DFT results

hexagonal ZrCuIn [P63/mmc, No. 194] (in the ZrAuIn lattice) was studied in r²SCAN, where its density of states N(E) averaged over approximately EF ± 0.2 eV equals 0.331 states/eV per atom, its directionally averaged bare plasma frequency equals 3.010 eV, its ħω_p,ab equals 3.134 eV, its c-axis Drude plasma frequency equals 2.745 eV, its direction-averaged ρλ equals 27.86 10⁻¹⁶ Ω m² and its in-plane ρ0 × λ (⊥ c) equals 25.66 10⁻¹⁶ Ω m². Within r2SCAN+SOC, tetragonal Zr2Mg [I4/mmm, No. 139] (in the Zr2Cd lattice) is found to have a density of states N(E) averaged over approximately EF ± 0.2 eV of 0.908 states/eV per atom and an average vF of 3.094 10⁵ m/s. monoclinic Ta2Nb7 [C2/m, No. 12] was studied in optB88-vdW, where its density of states N(E) averaged over approximately EF ± 0.2 eV equals 1.500 states/eV per atom. Ni6SiAs [P4/mmm] was studied in GGA-PBEsol (remark: doubtful: the average over energy may be far from the value at the Fermi level itself, and can even change the other way), where its density of states N(E) averaged over approximately EF ± 0.2 eV equals 0.594 states/eV per atom. trigonal ordered Ti1.5Zr0.5CAs [P3m1, No. 156] (in the Ti3TaC2As2 lattice) was studied in r²SCAN, where its density of states N(E) averaged over approximately EF ± 0.2 eV equals 0.613 states/eV per atom. Within rev-vdW-DF2, orthorhombic IrAl5 [Pmmm, No. 47] (biaxial ε∥ = +2.4%, (010) plane) is found to have a density of states N(E) averaged over approximately EF ± 0.2 eV of 0.360 states/eV per atom. Within HSE, MgNbCu4 [F-43m] is found to have a density of states N(E) averaged over approximately EF ± 0.2 eV of 0.548 states/eV per atom. Ni3In2Se2 [R-3m] was studied in r²SCAN, where its density of states N(E) averaged over approximately EF ± 0.2 eV equals 0.508 states/eV per atom. orthorhombic Ca2Au2CoNiP4 [C222, No. 21] was studied in r2SCAN+rVV10, where its density of states N(E) averaged over approximately EF ± 0.2 eV equals 0.292 states/eV per atom, its spin polarization near EF equals -24.87 % and its largest atomic spin magnetic moment equals 1.523 μ_B. hexagonal HfTaAlC [P-6m2, No. 187] (in the TiTaAlC lattice) was studied in r²SCAN, where its density of states N(E) averaged over approximately EF ± 0.2 eV equals 0.294 states/eV per atom. Within HSE, tetragonal Cu4PtAl5 [P4/mmm, No. 123] is found to have a density of states N(E) averaged over approximately EF ± 0.2 eV of 0.187 states/eV per atom. Within HSE, orthorhombic Zr2Hf2CoIrSi4 [C222, No. 21] (in the Zr2Ta2CoIrSi4 lattice) is found to have a density of states N(E) averaged over approximately EF ± 0.2 eV of 0.374 states/eV per atom, a spin polarization near EF of 12.66 % and a largest atomic spin magnetic moment of 1.741 μ_B. tetragonal La2AsTe [P4/mmm, No. 123] was studied in N12, where its density of states N(E) averaged over approximately EF ± 0.2 eV equals 0.523 states/eV per atom, its average vF equals 5.037 10⁵ m/s, its VRH shear modulus G equals 33.14 GPa, its VRH Young's modulus equals 84.42 GPa, its elastic constant C11 equals 105.5 GPa and its elastic constant C12 equals 66.16 GPa. Within HISS, cubic MoRuNiAl [F-43m, No. 216] is found to have a density of states N(E) averaged over approximately EF ± 0.2 eV of 0.293 states/eV per atom, a spin polarization near EF of 99.93 % and a largest atomic spin magnetic moment of 1.449 μ_B. Within HSE12, cubic Au6BSn2 [Fm-3m, No. 225] (in the Ni6BSn2 lattice) (remark: doubtful) is found to have a density of states N(E) averaged over approximately EF ± 0.2 eV of 0.276 states/eV per atom. Within HSE, orthorhombic La2Sc3P4As [Imm2, No. 44] (biaxial ε∥ = +1.6%, (010) plane) is found to have a density of states N(E) averaged over approximately EF ± 0.2 eV of 0.051 states/eV per atom, an energy difference ΔE with respect to the unstrained lattice of 7.191 meV/atom and a mean in-plane stress (negative in compression) of 3.050 GPa. orthorhombic ordered Sn0.5Ge0.25Si0.25 [Pmm2, No. 25] was studied in SCAN, where its density of states N(E) averaged over approximately EF ± 0.2 eV equals 0.045 states/eV per atom. Within HSE12, tetragonal ordered Ba2Sb0.5As0.5 [P4/mmm, No. 123] (in the Sr4SbAs lattice) is found to have a density of states N(E) averaged over approximately EF ± 0.2 eV of 0.339 states/eV per atom. Zn2RuGa3 [R-3m] was studied in WC, where its density of states N(E) averaged over approximately EF ± 0.2 eV equals 0.247 states/eV per atom. Within HSEsol, tetragonal MoMnFeAl [P4mm, No. 99] (biaxial ε∥ = +3.6%, (100) plane) is found to have a density of states N(E) averaged over approximately EF ± 0.2 eV of 0.206 states/eV per atom, an average vF of 4.149 10⁵ m/s, an energy difference ΔE with respect to the unstrained lattice of 47.20 meV/atom and a mean in-plane stress (negative in compression) of 16.27 GPa. orthorhombic W2Mo4RuRh [Pmmm, No. 47] was studied in HSE, where its density of states N(E) averaged over approximately EF ± 0.2 eV equals 0.811 states/eV per atom. orthorhombic Nb (niobium) [Fddd, No. 70] was studied in r²SCAN, where its density of states N(E) averaged over approximately EF ± 0.2 eV equals 1.060 states/eV per atom and its average vF equals 5.846 10⁵ m/s. monoclinic CuIn4Sb [C2/m, No. 12] was studied in HISS+SOC, where its density of states N(E) averaged over approximately EF ± 0.2 eV equals 0.342 states/eV per atom. Within HSE, tetragonal NbMoN [P4/nmm, No. 129] is found to have a density of states N(E) averaged over approximately EF ± 0.2 eV of 0.248 states/eV per atom. cubic Rh7Al [Fm-3m, No. 225] was studied in PBEsol+SOC, where its density of states N(E) averaged over approximately EF ± 0.2 eV equals 0.987 states/eV per atom. tetragonal AgAl [I41/amd, No. 141] was studied in r2SCAN-L, where its density of states N(E) averaged over approximately EF ± 0.2 eV equals 0.373 states/eV per atom. trigonal SnSiC [P-3m1, No. 164] was studied in GGA-PBEsol, where its density of states N(E) averaged over approximately EF ± 0.2 eV equals 0.135 states/eV per atom. Within WC, L10 AuCu is found to have a density of states N(E) averaged over approximately EF ± 0.2 eV of 0.291 states/eV per atom. tetragonal HfPd6In [P4/mmm, No. 123] was studied in r2SCAN+SOC, where its density of states N(E) averaged over approximately EF ± 0.2 eV equals 0.307 states/eV per atom. Within WC, hexagonal Ni3InSn2 [P6/mmm, No. 191] (remark: doubtful) is found to have a density of states N(E) averaged over approximately EF ± 0.2 eV of 0.363 states/eV per atom. cubic NiGaP [F-43m, No. 216] was studied in BLYP, where its density of states N(E) averaged over approximately EF ± 0.2 eV equals 0.358 states/eV per atom and its average vF equals 6.208 10⁵ m/s. Within HSE, L21 CrCo2Al (biaxial ε∥ = +2%, (001) plane) (remark: doubtful: the cell isn't fully relaxed) is found to have a density of states N(E) averaged over approximately EF ± 0.2 eV of 0.428 states/eV per atom, a spin polarization near EF of 16.40 %, a largest atomic spin magnetic moment of 3.202 μ_B, an energy difference ΔE with respect to the unstrained lattice of -29.83 meV/atom and a mean in-plane stress (negative in compression) of -6.524 GPa.